{"formula": "HfO2", "sg": "Pca21", "case": "complex of the O self-interstitial and Hf-site Si (O_i–Si_Hf)", "xc": "DFT-HSE06", "remark": "some electrons of Si_Hf–O_i(-4) may be the host's own", "complex binding energy (> 0 is attractive) for Si_Hf^{2-} + O_i^{2-} ⇌ (Si_Hf–O_i)^{4-} [eV]": 0.29}